DFT results

bare Ru(0001), reaction [C6H6N]* + Ru(cymene)(chd) → [C6H6N]Ru(cymene)* + chd (Ru(cymene)(chd) = (1,3-cyclohexadiene)(p-cymene)ruthenium) at a full inhibitor layer of aniline (bound by aniline → C6H6N* + ½ H2; 1.9 per nm²), 1.57 nm² cell, gas at 10 Pa by transition-state theory on r²SCAN+rVV10 (remark: not checked against measurements; from a constrained structure, not a true saddle; with estimated vibrations) → log10 of the prefactor of the reaction from the adsorbed state in s⁻¹ (250 °C) 12.3, log10 of the rate constant of the reaction from the adsorbed state in s⁻¹ (250 °C) -7.8
fluorinated monoclinic HfO2(-111), with 18.3 F per nm², reaction Hf* + 4 F* + PMe3(g) → Hf vacancy + HfF4(PMe3)(g) at a top Hf atom (originally bonded to already come out onto the surface, 6.3 Å from its site, and has 6 F), in a rebuilt form of the surface, 1.31 nm² cell by rev-vdW-DF2//r²SCAN+rVV10 (remark: not checked against measurements; the surface has many rebuilt forms, and lower ones may exist; the surface is metastable, as it has a lower form) → overall reaction energy per atom removed 1.40 eV
InGaZnO4 (IGZO) (No. 10), Al_Ga-Al_Zn complex, Ga and Zn ordered in rows, charge +1, atom: O with 2 Al at 1.80 to 1.83 Å and 1 Zn at 2.03 Å, 1.8 Å from the defect by PBEsol ΔSCF on r²SCAN geometries (remark: such values missed their lab check) → core-level O 1s binding-energy shift (relative to the same site in the perfect crystal) 0.57 eV, core-level O 1s binding-energy shift (relative to the mean over O's sites in the perfect crystal) 0.66 eV
alpha-quartz silica (No. 154), F_O-P_Si complex, charge -1, spin 1/2, about C1 symmetry, nucleus: Si with 3 O at 1.67 to 1.71 Å, 1 F at 1.69 Å and 1 P at 2.47 Å, 2.47 Å from the atom with the most spin by PBEsol on HSE06 geometries (remark: this charge is never the stable one; the isotropic part lacks core polarization) → isotropic ²⁹Si hyperfine coupling a -529 MHz, axial ²⁹Si hyperfine coupling b (A∥ = a + 2b) -23.8 MHz
(2×1) Si(100) with H on every dimer atom, one each, etch step (*Si)2(*SiH)SnF + HF(g) + H2O(g) → (*Si)(*SiH)SnF2 + *SiH + H2O(g) (HF breaking the Sn-Si back bond, with H2O as the proton's relay; Sn in place of the reacting Si atom), 1.18 nm² slab cell by r²SCAN+rVV10 (remark: this method missed its lab check on barriers) → activation barrier (from the adsorbed state) 1.52 eV, transition-state energy (relative to the separated reactants) 0.38 eV, reverse barrier (from the adsorbed products) 1.05 eV